DFT results

Within HSE06-D3(BJ)//r2SCAN+rVV10, the etch step (*Ge)GeF3 + HF(g) + H2O(g) → *GeH + GeF4(g) + H2O(g) (HF breaking the last Ge-Ge back bond, with H2O as the proton's relay; once the site has reacted with 2 HF) on H-terminated Ge(100)-(2×1) (one H per dimer atom) (supercell cross-section 1.28 nm²) (remark: its k-points omit Γ, so the gap may be too wide) is found to have a theoretical electronic gap of the starting thin slab model, counting surface states of 1.85 eV, an energy of the highest occupied state of the initial slab, referenced to vacuum of -5.67 eV, a pre-reaction lowest unoccupied energy level of the slab with respect to vacuum of -3.82 eV and a theoretical Eg of the thin slab at the TS, surface states included of 1.63 eV.
The etch step (*Si)3SiH + CF3(g) → (*Si)3Si• + CHF3(g) (CF3• taking H) on Si(111), with one H on each top Si atom (1.15 nm² cell) was studied in HSE06-D3(BJ)//r2SCAN+rVV10 (remark: its k-points omit Γ, so the gap may be too wide), where its theoretical electronic gap of the starting thin slab model, counting surface states equals 1.85 eV, its energy of the highest occupied state of the initial slab, referenced to vacuum equals -5.27 eV, its pre-reaction lowest unoccupied energy level of the slab with respect to vacuum equals -3.42 eV, its theoretical electronic band gap of the thin slab model at the end of the step, including surface states, with any evolved gas removed equals 1.50 eV, its top of the slab's occupied states relative to vacuum at the end of the step, with any evolved gas removed equals -5.30 eV and its E_LUMO of the reacted slab (E_vac = 0, any gas product removed) equals -3.79 eV.
A neutral Sb atom on Si's site in hydrogen-terminated Si(001)-2×1 surface with an in-plane strain of −1.5% (slab area 2.29 nm² per cell) was studied in HSE06-D3(BJ)//r2SCAN+rVV10 (remark: a state is metallic, and so sensitive to the k-mesh; its electronic state is in doubt; its k-points omit Γ, so the gap may be too wide), where its theoretical gap of the thin slab with its surface states (with Sb in the top atomic layer) equals 0.05 eV, its theoretical gap of the thin slab with its surface states (with Sb in the third atomic layer (between the dimer rows)) equals 0.06 eV, its theoretical gap of the thin slab with its surface states (with Sb in the third atomic layer (under a dimer row)) equals 0.06 eV, its theoretical gap of the thin slab with its surface states (with Sb in the fourth atomic layer (between the dimer rows)) equals 0.05 eV, its theoretical gap of the thin slab with its surface states (with Sb in the fourth atomic layer (under a dimer row)) equals 0.05 eV and its theoretical gap of the thin slab with its surface states (with Sb in the sixth atomic layer) equals 0.05 eV.
Within HSE06-D3(BJ)//r2SCAN+rVV10, the etch step (*O)2SiF2 + HF(g) + NH3(g) → (*O)SiF3 + *OH + NH3(g) (HF breaking the Si-O back bond, with NH3 as the proton's relay) on low-quartz SiO2 (0001) surface capped with F at 9.7 atoms per nm² (supercell cross-section 1.44 nm²) (remark: one edge is a state of the slab's back; the saddle covers only a later part of the step) is found to have a theoretical Eg of the thin slab at the TS, surface states included of 7.35 eV.